Calculated properties

the study of a defect (r2SCAN, against HSE06's band edges) gives Ni_i in tetragonal BeCdGe2As4 (I-4, #82) a formation energy of the defect with the Fermi level at mid-gap, under growth conditions that favour it of 1.63 eV and a ΔEf of the interstitial (EF at mid-gap, μ of the pure element) of 1.16 eV. the study of a defect (r2SCAN, against HSE06's band edges) predicts that Co_i in rhombohedral PtGe64 (R-3m, #166) has a formation energy of the defect with the Fermi level at mid-gap, under growth conditions that favour it of 1.85 eV and a ΔEf of the interstitial (EF at mid-gap, μ of the pure element) of 1.62 eV. the study of a defect (r2SCAN, against HSE06's band edges, with one trapped carrier's self-interaction removed) predicts that Sn_Sb in cubic ordered AlSb0.125As0.875 (F-43m, #216) has a formation energy of the defect with the Fermi level at mid-gap, under growth conditions that favour it of 1.23 eV and a defect formation energy E_f (most stable site, EF at mid-gap, growth conditions favoring the defect) of 1.23 eV. the study of a defect (r2SCAN+rVV10, against HSE06's band edges) predicts that Pd on Al's site in AgCd2AlTe4 (I-42m) has a formation energy of the defect with the Fermi level at mid-gap, under growth conditions that favour it of 1.81 eV. the study of a defect (r2SCAN, against HSE06's band edges) gives Ga on Ge's site in ZnIn2GeN4 (I-42m) a formation energy of the defect with the Fermi level at mid-gap, under growth conditions that favour it of 1.39 eV. the study of a defect (r2SCAN+rVV10, against HSE06's band edges, with one trapped carrier's self-interaction removed) gives N_i in orthorhombic PrTeI (Pmmn, #59) a formation energy of the defect with the Fermi level at mid-gap, under growth conditions that favour it of 1.89 eV and a ΔEf of the interstitial (EF at mid-gap, μ of the pure element) of 0.86 eV. the study of a defect (r2SCAN, against HSE06's band edges) predicts that O_i in tetragonal Ba3Y2O6 (I4/mmm, #139) has a formation energy of the defect with the Fermi level at mid-gap, under growth conditions that favour it of -1.08 eV and a ΔEf of the interstitial (EF at mid-gap, μ of the pure element) of -2.18 eV. the study of a defect (r2SCAN+rVV10, against HSE06's band edges) gives Zn on Sn's site in MgCdSn2As4 (I-4) a formation energy of the defect with the Fermi level at mid-gap, under growth conditions that favour it of 1.57 eV and a defect formation energy E_f (most stable site, EF at mid-gap, growth conditions favoring the defect) of 1.57 eV. the study of a defect (r2SCAN, against HSE06's band edges, with one trapped carrier's self-interaction removed) predicts that K on the Zn site in wurtzite-derived orthorhombic SnZnN2 (Pna21, No. 33) has a formation energy of the defect with the Fermi level at mid-gap, under growth conditions that favour it of 5.38 eV and a defect formation energy E_f (most stable site, EF at mid-gap, growth conditions favoring the defect) of 5.38 eV. the study of a defect (r2SCAN, against HSE06's band edges) predicts that Mn_Ge in tetragonal Be2GeSiN4 (I-4, #82) has a formation energy of the defect with the Fermi level at mid-gap, under growth conditions that favour it of 1.64 eV. the study of a defect (r2SCAN, against HSE06's band edges) gives O_i in trigonal Ba2CaO3 (P-3m1, #164) a formation energy of the defect with the Fermi level at mid-gap, under growth conditions that favour it of 1.04 eV and a ΔEf of the interstitial (EF at mid-gap, μ of the pure element) of -0.06 eV. the study of a defect (r2SCAN, against HSE06's band edges) predicts that Bi_Si in tetragonal Zn2GeSiP4 (I-4, #82) has a formation energy of the defect with the Fermi level at mid-gap, under growth conditions that favour it of 2.07 eV and a defect formation energy E_f (most stable site, EF at mid-gap, growth conditions favoring the defect) of 2.07 eV. the study of a defect (r2SCAN, against HSE06's band edges) gives Te_Si in orthorhombic disilicon dinitride oxide (Cmc2_1, #36) a formation energy of the defect with the Fermi level at mid-gap, under growth conditions that favour it of 6.21 eV. the study of a defect (r2SCAN, against HSE06's band edges) gives Pd on Ge's site in HfGeO4 (I41/a) a formation energy of the defect with the Fermi level at mid-gap, under growth conditions that favour it of 2.01 eV. the study of a defect (r2SCAN, against HSE06's band edges) gives S_i in orthorhombic Cu2SiTe2Se (Cmc2_1, #36) a formation energy of the defect with the Fermi level at mid-gap, under growth conditions that favour it of 2.14 eV and a ΔEf of the interstitial (EF at mid-gap, μ of the pure element) of 1.15 eV. the study of a defect (r2SCAN+rVV10, against HSE06's band edges, with one trapped carrier's self-interaction removed) predicts that Hf_Ta in monoclinic TaTeCl9 (C2/c, #15) has a formation energy of the defect with the Fermi level at mid-gap, under growth conditions that favour it of 0.82 eV.